First-principles data

- CoRhNb$_{2}$ (space group P4/mmm, tetragonal), (110) surface, t$_{film}$ = 5.9 Å: HSE06 hybrid DFT work function 4.20 eV
- Cd$_{3}$Se$_{2}$Te (space group Imm2, orthorhombic): HSE06 hybrid DFT average volume per atom 31.0 A^3/atom
- AlCuPtMn, (110) thin film, ~11 Å thick, outermost Al replaced by In: vdW-DF-cx net magnetic moment μ 0.97 μB/atom
- ordered In$_{0.25}$Ga$_{0.75}$SbSeTe$_{2}$ (space group Pm, monoclinic): rev-vdW-DF2 mass per unit volume 6.184 g/cm3, average nearest-neighbor distance ⟨d$_{NN}$⟩ 2.804 Å, a-axis lattice constant 7.341 Å, b 4.114 Å, c lattice constant 19.44 Å, lattice angle β of the conventional cell 100.7 degrees
- La4SbSe3 (space group Pmmm), Cl substituting for Se (site 2 of 2), 1 in 12: r2SCAN meta-GGA substitution energy 0.92 eV
- Al$_{2}$Ru (space group I4/mmm, tetragonal), Ti incorporated on the Al sublattice (Ti$_\text{Al}$), on 1 of 18 sublattice sites: WC (remark: doubtful: it includes the strain energy of another functional's geometry) substitution energy 0.52 eV
- HfAg$_{2}$Rb$_{2}$Te$_{4}$ (space group C222, orthorhombic): HSE06 hybrid DFT calculated band-gap energy 2.17 eV
- AuNb$_{8}$ (space group I4/mmm, tetragonal), (110) surface, t$_{film}$ = 20.5 Å: r2SCAN+SOC (remark: doubtful: it includes the strain energy of another functional's geometry) surface energy 2.65 J m⁻²